r2SCAN+rVV10 run on trimethylindium (TMIn) adsorbed on a bare Co(0001) slab, coverage 1.19 per nm², reacted: split into InCH3 (on Co) and 2 × CH3 (on Co), 2 In-C bonds opened finished: net Bader charge on the adsorbate's original atoms = -0.57 e, work function change on adsorption = -1.22 eV, magnitude of the adsorbate's Hirshfeld spin moment = 0.09 μB
RPBE//r2SCAN+rVV10 run on bulk crystalline MgF2 (P42/mnm), etch reaction MgF2(s) + NH3(g) → MgF2(NH3)(g) (remark: only r2SCAN+rVV10 has a lab check's verdict) finished: overall reaction energy per atom removed = 2.00 eV
transition-state theory on r2SCAN+rVV10 run on a-Al2O3 with a surface OH coverage of 7.2 per nm², reaction O-H* + MoCl5 → O-MoCl4* + HCl at a full inhibitor layer of (dimethylamino)dimethyl(octyl)silane (bound by SiMe2(nOct)(NMe2) + H* → SiC10H23* + C2H7N; 2.7 per nm²), less one molecule per cell,, A = 1.11 nm², P = 10 Pa (remark: not checked against measurements; energies may be too low, as the slab itself rearranged; one patch of a glass that a learned potential made; the slab has a lower form; with estimated vibrations) finished: Arrhenius activation energy of the reaction from the adsorbed state (400 °C) = 0.64 eV, log10 of the prefactor of the reaction from the adsorbed state in s⁻¹ (400 °C) = 11.0, log10 of the rate constant of the reaction from the adsorbed state in s⁻¹ (400 °C) = 6.2, log10 of the reverse rate constant in s⁻¹ (400 °C) = 9.7, log10 of the reaction probability per collision (400 °C) = -4.9
ωB97M-V with measured sublimation enthalpies run on reaction Mo(acac)3(g) + 4 chd(g) → Mo(s) + 7/2 cyclo[CH2CH2CH2CH2CHCH](g) + 3 CH3CCC(CH3)O(g) + 3 CO(g), acac: acetylacetonate, chd: 1,3-cyclohexadiene (remark: this method missed its lab check) finished: reaction enthalpy at 298 K = 5.25 eV
HSE06 run on monoclinic HfO2 (P2_1/c), Mo_Hf, charge 0, spin 1, about C1 symmetry, nucleus: O with 3 Hf at 2.16 to 2.24 Å and 1 Mo at 2.19 Å, 2.19 Å from the atom with the most spin finished: net p spin on the atom (in its PAW sphere) = -0.002 electrons
RPBE ΔSCF on r2SCAN+rVV10 geometries run on bare, unpassivated NiSi(010) (space group No. 62, Pnma setting, b shortest), surface Ni atom (bonded to 5 Si, and to Ta of the adsorbate; level with the adsorbate-free surface's top heavy atom) beside intact adsorbed TaCl5, adsorption density 0.89 nm⁻² (remark: its lab check passed, but had no case like this; the thin slab distorts; the surface is metastable, as it has a lower form; its calibration, in a metal, may not carry over; at best metastable, as a reacted form is lower) finished: core-level Ni 2p3/2 binding energy (from the Fermi level, calibrated to one measured line) = 853.53 eV
a collision-limit estimate on PBE0-D3(BJ) run on the gas-phase reaction SnH3(OEt) → SnH2(OEt) + H (remark: not checked against measurements) finished: log10 of an upper bound on the high-pressure rate constant in s⁻¹ (200 °C) = -15.8, log10 of an upper bound on the high-pressure rate constant in s⁻¹ (300 °C) = -10.0, log10 of an upper bound on the high-pressure rate constant in s⁻¹ (400 °C) = -6.0
rev-vdW-DF2//r2SCAN+rVV10 run on AlN(0001) with 0.75 ML NH2 + 0.25 ML NH3 on the surface Al atoms, reaction N-H* + Hf(OiPr)4 → N-Hf(OiPr)3* + iPrOH (Hf(OiPr)4 = tetraisopropoxohafnium), A = 1.00 nm² per cell (remark: not checked against measurements; the polar slab has an unscreened field) finished: reaction energy (from the separated reactants to the adsorbed products) = -1.28 eV, reaction energy (from the separated reactants to the separated products) = -0.91 eV, desorption energy of the gaseous product = 0.37 eV
HSE06 on r2SCAN geometries run on amorphous form of InGaZnO4, O atom (bonded to 1 In and 2 Ga; 3.49 Å from the defect) at an O vacancy holding one H (charge -1; as H on metal; the missing O was bonded to 2 Ga and 1 Zn; nearest metals Ga at 1.9 Å, Zn at 2.5 Å, Ga at 2.9 Å, Ga at 3.1 Å and In at 3.6 Å) (remark: such values missed their lab check; a learned potential made the glass; metals trap two of the electrons, and in HSE06 such forms are almost never as stable as charge +1; includes a lasting rearrangement of the glass) finished: quadrupole coupling C_Q of ¹⁷O = 5.33 MHz
RPBE ΔSCF on r2SCAN+rVV10 geometries run on bare CoSi2(111), ending in a Si-Co-Si trilayer, Zn atom (in C2H5Zn; bonded to C, and to 3 Si and 2 Co of the surface) of reacted ZnEt2 (split into C2H5Zn (on Co and Si) and C2H5 (on Si)), coverage 0.91 per nm² (remark: its lab check passed, but had no case like this; its calibration, in a metal, may not carry over; other products may be lower) finished: core-level Zn 2p3/2 binding energy (from the Fermi level, calibrated to one measured line) = 1020.87 eV
LDA run on TiO2 in the rutile structure with Ge occupying 1 of the Ti sites in 8 formula units, stress-free, space group C2/m, the ideal rutile cell's axes a ≤ b, single domain at 0 K and fixed strain (remark: the same calculation in r2SCAN+rVV10 missed its lab check; undoped rutile TiO2 comes out much too soft) finished: mean static permittivity = 136, static permittivity along a = 128, static permittivity along b = 128, static permittivity along c = 152
r2SCAN-D4/SMD//B3LYP-D4 run on aqueous cleavage of the Si-N bond of SiCl(OH)2-NHSiH3 (a cluster model of nitride with leftover Cl) by water (helped by H3PO4), 3 additional explicit H₂O, etchant at 1 mol L⁻¹, associative reaction path (remark: this method missed its lab check) finished: Gibbs energy of the product complex relative to the separated reactants (25 °C) = -33.5 kJ/mol
transition-state theory on optB88-vdW//r2SCAN+rVV10 run on bare W(110), methoxo(methyl)bis(methylcyclopentadienyl)hafnium adsorbed on a full inhibitor layer of acetylacetone (enol) (bound by Hacac → C5H7O2* + ½ H2; 2.7 per nm²), less one molecule per cell,, 1.48 nm² cell, gas at 10 Pa (remark: not checked against measurements; with estimated vibrations) finished: log10 of the equilibrium fractional coverage by the intact molecule, ignoring reactions (250 °C) = -2.9
transition-state theory on ωB97M-V//r2SCAN+rVV10 with a CCSD(T) cluster correction run on α-cristobalite SiO2(101) with single silanols (one OH per surface Si) at 4.9 per nm², reaction O-SiMe3* + SiCl4 → O-SiCl3* + SiMe3Cl (inhibitor's displacement; following O-H* + SiMe3(NMe2) → O-SiMe3* + HNMe2; the grafted Si is bonded to one O of the surface), A = 1.63 nm² per surface cell (remark: not checked against measurements) finished: log10 of the rate of crossing the barrier in s⁻¹ (from the gas at 1 Torr, per free site, 100 °C) = -35.0, log10 of the rate of crossing the barrier in s⁻¹ (from the gas at 1 Torr, per free site, 200 °C) = -27.8, log10 of the rate of crossing the barrier in s⁻¹ (from the gas at 1 Torr, per free site, 300 °C) = -23.0, log10 of the rate of crossing the barrier in s⁻¹ (from the gas at 1 Torr, per free site, 400 °C) = -19.6, log10 of the rate constant of crossing the barrier in s⁻¹ (from the adsorbed state, 100 °C) = -29.8, log10 of the rate constant of crossing the barrier in s⁻¹ (from the adsorbed state, 200 °C) = -21.3
transition-state theory on ωB97M-V//r2SCAN+rVV10 (no better than guessing on published processes) run on Si(100)-(2×1) with Cl-Si-Si-Cl dimers versus OH-terminated amorphous SiO2 (4.1 groups/nm²), initial uptake of SiH4 with no inhibitor, at 10 Pa precursor (remark: r2SCAN+rVV10 missed its lab check on sticking probabilities; first steps on ideal surfaces, not a film's selectivity; one patch of a glass that a learned potential made; the limits are for a further step that takes 1 s or no time; the slab has a lower form; this approach missed its lab check on selectivity) finished: lower limit of log10 of the uptake rate on Cl-terminated Si over that on SiO2 (400 °C) = -7.5, lower limit of log10 of the uptake rate on Cl-terminated Si over that on SiO2 (500 °C) = -7.6, lower limit of log10 of the uptake rate on Cl-terminated Si over that on SiO2 (600 °C) = -8.2, upper limit of log10 of the uptake rate on Cl-terminated Si over that on SiO2 (400 °C) = -0.7, upper limit of log10 of the uptake rate on Cl-terminated Si over that on SiO2 (500 °C) = -0.5, upper limit of log10 of the uptake rate on Cl-terminated Si over that on SiO2 (600 °C) = -0.3
r2SCAN-D4//ωB97X-D3(BJ) run on gas-phase dissociative electron attachment e⁻ + Rh(OMe)2 → Rh(OMe)⁻ + OCH3 (remark: not checked against measurements; a ground state's spin is unsure) finished: thermochemical threshold energy at 0 K = 2.13 eV
r2SCAN+rVV10 run on bare (0001) face of ruthenium, pentakis(dimethylamido)tantalum adsorbed on a full inhibitor layer of acetylacetone (enol) (bound by Hacac → C5H7O2* + ½ H2; 2.5 per nm²), less one molecule per cell,, A = 1.57 nm² per cell (remark: not checked against measurements) finished: molecular adsorption energy (negative if bound) = -1.17 eV
RPBE at r2SCAN's lattice run on 4H-SiC, nearest-neighbor C_i–O_i pair, 4H polytype, charge 0, C1 symmetry, local vibrational mode: the highest of 6 finished: harmonic wavenumber = 1235 cm-1
r2SCAN+rVV10 run on a Si dangling bond (backed by two N and one O) near the interface of Si2N2O on Si(001), 3.5 Å into the amorphous Si2N2O from interface 1, total charge 0, reaction: Si-H + H2O → Si-OH + H2 (remark: one path at one site in one model; not checked against measurements) finished: forward barrier = 1.64 eV, reverse barrier = 1.74 eV, reaction energy (final less initial state) = -0.11 eV
r2SCAN + Boltzmann transport with a constant mean free path run on tetragonal ZrNi4P2 (P4_2/mnm), cell and coordinates from the r²SCAN meta-GGA (remark: this method missed its lab check) finished: ordinary weak-field Hall coefficient at 295 K (negative if electron-like) (field along a) = 0.900 ×10⁻¹⁰ m³/C, ordinary weak-field Hall coefficient at 295 K (negative if electron-like) (field along c) = 0.370 ×10⁻¹⁰ m³/C, ordinary weak-field Hall coefficient at 295 K (negative if electron-like) (averaged over directions) = 0.724 ×10⁻¹⁰ m³/C
ωB97X-D3(BJ) run on vapor-phase conversion of CrO2Cl2 and Si2H6 into CrH(O)2Cl and SiH3SiH2Cl by exchange of ligands (remark: a species has a lower, rearranged form) finished: Cr-H distance (new bond in the first product) = 1.55 Å, Cr-H Mayer bond order (new bond in the first product) = 0.83, Hirshfeld charge on the Cr in the first product = 0.69 e
a collision-limit estimate on ωB97M-V//PBE0-D3(BJ) run on gas-phase reaction V(NiPr2)4 → V(NiPr2)3 + NiPr2 (remark: not checked against measurements) finished: log10 of an upper bound on the high-pressure rate constant in s⁻¹ (200 °C) = 1.6, log10 of an upper bound on the high-pressure rate constant in s⁻¹ (300 °C) = 5.1, log10 of an upper bound on the high-pressure rate constant in s⁻¹ (400 °C) = 7.5
r2SCAN-D4//ωB97X-D3(BJ) run on gas-phase dissociative electron attachment e⁻ + CF3C≡CF → CF3 + C2F⁻, parent molecule: tetrafluoropropyne (remark: not checked against measurements) finished: thermochemical threshold energy at 0 K = 2.07 eV
HSE06 run on cubic CeO2, C_i (remark: this charge state isn't settled) finished: distance from the C atom to its nearest neighbour, O (charge +4) = 1.27 Å, distance from the C atom to its nearest neighbour, O (charge +3) = 1.28 Å, distance from the C atom to its nearest neighbour, O (charge 0) = 1.35 Å
PBE0-D3(BJ)/SMD//B3LYP-D4 run on the aqueous cleavage of the Sb-O bond of Sb(OH)2-OSb(OH)2 (a cluster model of the native oxide of a III-V compound of Sb) by HF with H3O⁺, 3 further explicit waters, etchant at 1 mol/L, its parts already together, associative path (remark: this method missed its lab check) finished: Gibbs energy of the reactant complex relative to the separated reactants (25 °C) = 0.0 kJ/mol, Gibbs energy of the first intermediate relative to the separated reactants (adduct, 25 °C) = -19.3 kJ/mol, Gibbs energy of the second intermediate relative to the separated reactants (adduct, 25 °C) = -10.9 kJ/mol, Gibbs energy of the product complex relative to the separated reactants (25 °C) = -17.1 kJ/mol
r²SCAN run on Ti_Zr substitutional defect in the TiN(001)/m-ZrO2(010)/TiN(001) heterostructure, 2.0 Å from the terminating plane of the electrode at interface 1, local bonding 1 N + 6 O, density per area 9.2×10¹³ cm⁻² (remark: one site in one model) finished: number of Bader electrons that the electrode gains from the defect = -0.26, length of the Ti atom's shortest bond, to O = 1.94 Å, Bader charge of the Ti atom = 2.10 e
ωB97M-V//ωB97X-D3(BJ) run on gas-phase dissociation BMeEt → BEt + CH3 (remark: not checked against measurements) finished: bond dissociation energy at 0 K = 3.18 eV
HSE06 on r2SCAN geometries run on non-crystalline In–Ga–Zn oxide with [In]:[Ga]:[Zn] = 2:1:2, O atom (bonded to 2 In and 2 Zn; 3.56 Å from the defect) at an O vacancy holding two H (charge 0; as two H on metals; the missing O was bonded to 2 In, 1 Ga and 1 Zn; nearest metals Zn at 1.9 Å, In at 2.2 Å, Ga at 2.3 Å, In at 2.6 Å and Zn at 3.1 Å) (remark: such values missed their lab check; a learned potential made the glass; includes a lasting rearrangement of the glass) finished: quadrupole coupling C_Q of ¹⁷O = -1.08 MHz
HSE06 run on interstitial H near the interface of SiO2 on Si0.75Ge0.25(110) strained to Si, 0.6 Å inside the Si0.75Ge0.25 from interface no. 2, bonded to 2 Si for the +1 charge state, to 1 Si for the -1 charge state (remark: one site in one model; this method missed its lab check) finished: isotropic Si-29 hyperfine coupling of the atom with the most spin (charge state 0) = -247.2 MHz
HISS run on O vacancy decorated with 2 H atoms near the amorphous HfO2/amorphous InGa3Zn2O8 interface, depth in a-HfO2 = 0.1 Å, relative to interface 2 (remark: one site in one model; not checked against measurements) finished: binding energy (positive if bound) relative to 2 free H atoms (charge 0 before and after) = 4.21 eV
PBEsol ΔSCF on r2SCAN geometries run on diamond cubic Si (Fd-3m), Al on Si's site next to Sb on Si's site, charge 0, atom: Al with 3 Si at 2.40 Å and 1 Sb at 2.61 Å, part of the defect (remark: such values missed their lab check, which had only other elements; one k-point can split like atoms by about 0.3 eV) finished: core-level Al 2p binding-energy shift (relative to Al on Si's site at charge -1) = 0.60 eV
r2SCAN on r2SCAN+rVV10 geometries run on unsupported 6-cation-layer slab model of the brookite TiO2 (001) surface, reference cell for hkl: 9.2 × 5.4 × 5.1 Å, O → NH substitutions per face: 2 per 50 Å² (remark: not checked against measurements) finished: surface energy (mean of both faces, relative to the crystal and free NH3 and H2O at 0 K) = 1.80 J/m², energy change from the bare film (per O replaced by NH, taking up NH3 and giving off H2O, negative if favorable) = 1.010 eV